| Crystal | Space group | System | Method | Remark | A_iso(¹⁷⁷Hf) [MHz] | ¹⁷⁷Hf dipolar HFC A_dip (A∥ = A_iso + 2A_dip) [MHz] |
|---|---|---|---|---|---|---|
| monoclinic HfO2 | P2_1/c, #14 | Pd_Hf defect, charge -1, spin 1/2, about C1 symmetry, nucleus: Hf with 7 O at 1.99 to 2.30 Å, 3.92 Å from the atom with the most spin | DD-PBE0 on HSE06 geometries | hardly checked against measurements for such a metal; the isotropic part lacks core polarization | 9.20 | 1.14 |